When orthorhombic LaYMn2Co2P4 [C222] is calculated with DFT-LDA, the average DOS within approximately ±0.2 eV of the Fermi level is 0.458 states/eV per atom.
When LiZrSe2 [P-3m1] (+1.5% uniaxial strain along [0001]) is calculated with HSE06 hybrid DFT, the average DOS within approximately ±0.2 eV of the Fermi level is 0.353 states/eV per atom, the average electron speed at the Fermi level is 5.930 10⁵ m/s, the elastic strain energy is 1.212 meV atom⁻¹ and the uniaxial tensile stress (negative in compression) is 1.254 GPa.
We ran r2SCAN meta-GGA on orthorhombic Ta4CoCuAl4 [Amm2] and found that its average DOS within approximately ±0.2 eV of the Fermi level is 0.462 states/eV per atom, its degree of spin polarisation around EF is 11.99 % and its largest local magnetic moment (spin contribution) is 1.448 Bohr magnetons.
When tetragonal Mg2ScZn [P4mm] is calculated with DFT-LDA, the average DOS within approximately ±0.2 eV of the Fermi level is 0.743 states/eV per atom.
When LuAuGe [P63mc] (-2% uniaxial strain along [1-100]) is calculated with DFT-LDA, the average DOS within approximately ±0.2 eV of the Fermi level is 0.205 states/eV per atom.
When tetragonal EuC2 [I4/mmm] is calculated with PBEsol+U+SOC, the average DOS within approximately ±0.2 eV of the Fermi level is 0.615 states/eV per atom, the largest local magnetic moment (spin contribution) is 6.501 Bohr magnetons and the maximum absolute local orbital moment is 0.022 Bohr magnetons.
When PdIn [Pm-3m] (+2.25% uniaxial strain along [111]) is calculated with WC, the average DOS within approximately ±0.2 eV of the Fermi level is 0.370 states/eV per atom and the average electron speed at the Fermi level is 9.568 10⁵ m/s.
When tetragonal AlYPd2 [P4/mmm] (same cell size and shape as MgYPd2) is calculated with TM, the average DOS within approximately ±0.2 eV of the Fermi level is 0.494 states/eV per atom and the average electron speed at the Fermi level is 6.248 10⁵ m/s.
When tetragonal ordered GaTe0.5Se0.5 [P4mm] is calculated with DFT (PBEsol), the average DOS within approximately ±0.2 eV of the Fermi level is 0.395 states/eV per atom, the average electron speed at the Fermi level is 8.732 10⁵ m/s, the Hill shear modulus is 18.37 GPa, the E_Hill is 49.05 GPa, the elastic tensor component C11 is 105.0 GPa and the elastic tensor component C12 is 42.76 GPa.
When cubic Co4Ti3Fe [Im-3m] is calculated with r2SCAN+rVV10, the average DOS within approximately ±0.2 eV of the Fermi level is 0.569 states/eV per atom, the degree of spin polarisation around EF is 62.24 % and the largest local magnetic moment (spin contribution) is 3.221 Bohr magnetons.
When rhombohedral B2NSb [R3m] is calculated with DFT-LDA, the average DOS within approximately ±0.2 eV of the Fermi level is 0.157 states/eV per atom.
We ran r2SCAN+SOC on W4Ag [I4/mmm] and found that its average DOS within approximately ±0.2 eV of the Fermi level is 0.747 states/eV per atom.